At the transition-state theory on r2SCAN+rVV10 level, the reaction [C4H9S]* + TiBr4 → Br* + [C4H9S]TiBr3 at a full inhibitor layer of butanethiol (bound by BuSH → C4H9S* + ½ H2; 5.6 per nm²), less one molecule per cell, on clean TiN(100) surface (1.78 nm² slab cell, gas phase at 10 Pa) (remark: not checked against measurements; from a constrained structure, not a true saddle; the reference layer relaxed to a lower form; with estimated vibrations) shows a log10 of the pre-exponential factor for the reaction from the adsorbed state in s⁻¹ at 400 °C of 12.0 and a log10 of the forward rate constant from the adsorbed state (s⁻¹) at 400 °C of -1.6.
According to transition-state theory on HSE06-D3(BJ)//r2SCAN+rVV10, the reaction Hf(NEtMe)4 → HfC12H32N4(H)* (in which the surface's O-H bond parts, with what it took from the surface in brackets; Hf(NEtMe)4 = tetrakis(ethylmethylamido)hafnium) at a full inhibitor layer of butanethiol (bound by BuSH + OH* → C4H9S* + H2O; 3.3 per nm²) on amorphous HfO2 with 6.7 OH per nm² (1.19 nm² cell, gas at 10 Pa) (remark: not checked against measurements; from a constrained structure, not a true saddle; one patch of a glass that a learned potential made; the top may be a constrained point on the way into the layer; with estimated vibrations) has a lg(k_rev/s⁻¹), T = 250 °C of 1.1.
At the optB88-vdW//r2SCAN+rVV10 level, the reaction C3H8ClSi* + H2O → SiMe3Cl + OH* at a full inhibitor layer of chlorotrimethylsilane (bound by SiMe3Cl → SiC3H8Cl* + ½ H2; 2.5 per nm²) on clean ruthenium (0001) surface (in-plane cell area 1.57 nm²) (remark: r2SCAN+rVV10 missed its lab check on layers' densities and losses; other bonds change too; some of the layer's molecules broke further as it was packed) shows a reaction energy from the separated reactants to the adsorbed products of -1.06 eV, a ΔEr for non-interacting reactants going to non-interacting products of -0.21 eV and a ΔE_des (gaseous product) of 0.85 eV.
According to transition-state theory on rev-vdW-DF2//r2SCAN+rVV10, the reaction C2F3O* + H2 → C2HF3O + H* at a full inhibitor layer of CF3COOH (bound by CF3COOH → C2OF3* + O* + ½ H2; 3.4 per nm²) on clean tungsten (110) surface (1.48 nm² slab cell, gas phase at 10 Pa) (remark: r2SCAN+rVV10 missed its lab check on layers' densities and losses) has a lg(k_rev/s⁻¹), T = 250 °C of 10.7, a kB T² d ln k_des/dT for the gaseous product at 250 °C of 1.90 eV, a log10 of the first-order rate constant for desorption of the gaseous product in s⁻¹ at 250 °C of 0.6 and a log10 of the probability of reaction per gas-surface collision at 250 °C of -13.0.
At the HSE06-D3(BJ)//r2SCAN+rVV10 level, the reaction O-[C10H23Si]* + MoCl5 → O-MoCl4* + [C10H23Si]Cl at a full inhibitor layer of (dimethylamino)dimethyl(octyl)silane (bound by SiMe2(nOct)(NMe2) + H* → SiC10H23* + C2H7N; 2.8 per nm²) on OH-terminated amorphous SiO₂ (4.1 OH nm⁻²) (in-plane cell area 1.45 nm²) (remark: not checked against measurements; one patch of a glass that a learned potential made; the slab has a lower form) shows an ETS relative to the separated reactants of 1.68 eV, an activation energy Ea referenced to the adsorbed state of 2.66 eV, a reaction energy from the separated reactants to the adsorbed products of 0.58 eV and a ΔEr for non-interacting reactants going to non-interacting products of 0.44 eV.
According to transition-state theory on optB88-vdW//r2SCAN+rVV10, the reaction SiH(NMe2)3 → Si(NMe2)3* + H* (SiH(NMe2)3 = tris(dimethylamino)silane) at a full inhibitor layer of butanethiol (bound by BuSH → C4H9S* + ½ H2; 6.1 per nm²) on clean copper (111) surface (1.48 nm² slab cell, gas phase at 10 Pa) (remark: not checked against measurements; a structure isn't fully relaxed; a surface atom is drawn up, over an unknown barrier; from a constrained structure, not a true saddle; its electronic state is in doubt; the final products' energy is unknown; with estimated vibrations) has a log10(r_net / s⁻¹) per site at 150 °C, competing reactions neglected of -38.7, a log10(r_net / s⁻¹) per site at 250 °C, competing reactions neglected of -31.8 and a log10(r_net / s⁻¹) per site at 350 °C, competing reactions neglected of -27.0.